[optB88-vdW//r²SCAN+rVV10] amorphous Si3N4 surface with 4.3 NH2 nm⁻² and 4.3 NH nm⁻², reaction C2H7ClNSi* + H* → C2H8ClNSi at a full inhibitor layer of dichlorodimethylsilane (bound by SiMe2Cl2 + H* → SiC2H6Cl* + HCl; 2.6 per nm²), lateral cell area: 1.16 nm² (remark: r2SCAN+rVV10 missed its lab check on layers' densities and losses; its edge-sharing tetrahedra may be unusually reactive; one patch of a glass that a learned potential made; the slab has a lower form): reaction energy to the separated products = 3.45 eV
[optB88-vdW//r²SCAN+rVV10] bare Ru(0001) slab, reaction AlMe3 → AlMe2* + Me* (AlMe3 = trimethylaluminium) at a full inhibitor layer of (dimethylamino)trimethylsilane (bound by SiMe3(NMe2) → SiC5H14N* + ½ H2; 1.9 per nm²), lateral cell area: 1.57 nm² (remark: not checked against measurements; other bonds change too; the inhibitors move aside, over an unknown barrier): ΔE_rxn (separated reactants → adsorbed products) = -1.43 eV
[HSE06-D3(BJ)//r²SCAN+rVV10] p(2×2) buckled-dimer reconstruction of clean Si(100), etch step XeF2(g) → 2 F (each on 1 Si) + Xe (near the surface, with no covalent bond to it) (XeF2 breaking its Xe-F bond), periodic slab with a lateral area of 1.18 nm² (remark: not checked against measurements): energy change on forming the product from the separated reactants = -8.41 eV
[optB88-vdW//rev-vdW-DF2] SiCl2I* → SiCl2* + I* on the Si-terminated Mo3Si(110) surface (remark: not checked against measurements): ΔEr (each adsorbed species calculated separately) = 0.01 eV
[ωB97M-V//r²SCAN+rVV10] hydroxylated rutile SnO2(110), with 4.7 terminal OH and 4.7 bridging OH per nm², reaction O-H* + O-GaMe2* → (O)2GaMe* + CH4 (later ligand exchange; following O-H* + GaMe3 → O-GaMe2* + CH4; the grafted Ga is bonded to one O and one OH of the surface), 1.29 nm² cell (remark: not checked against measurements; other bonds change too; sensitive to the slab's thickness): reaction energy to the separated products = 0.79 eV, E_rxn, adsorbed final state, no desorption = 0.72 eV, energy cost of desorbing the gaseous product from the surface = 0.07 eV
[rev-vdW-DF2] reaction Al(N(CH3)2)2(Cp)* → Al(N(CH3)2)(Cp)* + N(CH3)2* on Al-terminated γ-TiAl(110) (remark: this method puts whole depositions too far uphill): ΔEr (each adsorbed species calculated separately) = -0.34 eV
[r²SCAN+rVV10//rev-vdW-DF2] the reaction CCHCHCHC* + O* → CCHCHCC* + OH* on Rh(211) (remark: not checked against measurements; the slab's lower magnetic state isn't used): ΔEr (each adsorbed species calculated separately) = 0.17 eV
[optB88-vdW//rev-vdW-DF2] dissociation step *Ni(PF3)3 → *Ni(PF3)2 + *PF3 on the (111) facet of NiSi terminated by both Ni and Si (remark: this method puts whole depositions too far uphill): ΔEr (each adsorbed species calculated separately) = -0.46 eV
[rev-vdW-DF2//r²SCAN+rVV10] amorphous HfO2 surface with an OH density of 6.7 nm⁻², reaction O-[C6H11]* + Hf(NMe2)4 → O-Hf(NMe2)3* + [C6H11]NMe2 (Hf(NMe2)4 = tetrakis(dimethylamido)hafnium) at a full inhibitor layer of 3-hexyne (bound by hexyne + H* → C6H11*; 2.5 per nm²), lateral cell area: 1.19 nm² (remark: not checked against measurements; one patch of a glass that a learned potential made): ΔE_rxn (separated reactants → adsorbed products) = -0.41 eV
[r²SCAN+rVV10] hydroxylated α-cristobalite SiO2(101) (single silanols, 4.9 OH/nm²), reaction O-SiHCl2* + NH2 → O-SiCl2* + NH3 (hydrogen abstraction by a radical; following O-H* + SiHCl3 → O-SiHCl2* + HCl; the grafted Si is bonded to one O of the surface), periodic cell with a 1.63 nm² cross section (remark: not checked against measurements): reaction energy after byproduct desorption, relative to the separated reactants = -0.74 eV, relative energy of the adsorbed product state before desorption (separated reactants = 0) = -0.85 eV, ΔE for desorption of the volatile product = 0.11 eV
[rev-vdW-DF2] the reaction SiF2I2* → SiF2I* + I* on Si-terminated C54-TiSi2(111) (remark: not checked against measurements): ΔEr (each adsorbed species calculated separately) = -1.11 eV
[r²SCAN+rVV10//rev-vdW-DF2] loss of one O atom from adsorbed CH3CO to the Ir(111) surface, leaving CH3C* and O* (remark: not checked against measurements): ΔEr (each adsorbed species calculated separately) = -0.24 eV
[RPBE//rev-vdW-DF2] the reaction SiClI2* → SiClI* + I* on Ni-terminated δ-Ni2Si(100) (axes b < a < c) (remark: not checked against measurements; a bond is so stretched that an adsorbate may be little more than its pieces; an adsorbate has partly split): ΔEr (each adsorbed species calculated separately) = -0.64 eV
[r²SCAN+rVV10//rev-vdW-DF2] *N2H4 + *I → *NH2NH + *HI on Mo(321) (remark: not checked against measurements): ΔEr (each adsorbed species calculated separately) = 1.50 eV
[rev-vdW-DF2] reaction Mo((CH3)3CN)2(N(CH3)2)2(NH2)* → Mo((CH3)3CN)2(N(CH3)2)(NH2)* + N(CH3)2* on Mo/N-terminated β-Mo2N(001) (remark: this method puts whole depositions too far uphill): ΔEr (each adsorbed species calculated separately) = -1.88 eV
[r²SCAN+rVV10] clean Ge(001)-(2×1) with a top layer of Sb, reaction 2 Sb (top layer) → Sb2(g) + a dimer vacancy (desorption of a group V dimer) at the two atoms of one dimer (bare Sb and bare Sb), 2.56 nm² slab cell (remark: not checked against measurements; for the first to leave a perfect terrace): reaction energy to the separated products = 5.18 eV